DFT results

When Ca1 Se2 Zn1 (Cmmm, No. 65) is calculated with DFT (PBEsol), the volume is 30 Å³/atom.
We ran optB88-vdW on Sb incorporated on the Te sublattice (Sb_{Te}) (site 1 of 3) in Hg6 S1 Se2 Te3 (P1, No. 1) (1 in 9) and found that its calculated energy of the lowest unoccupied state relative to the highest occupied state is 0.000 eV.